{"compound": "AlInN4Sc2", "space_group": "No. 12", "method": "DFT-PBEsol", "Debye temperature ΘD from the average sound velocity [K]": 727.6}
{"compound": "Li4SrSe2I2", "space_group": "P4/mmm", "method": "DFT-PBEsol", "Debye temperature ΘD from the average sound velocity [K]": 192.0}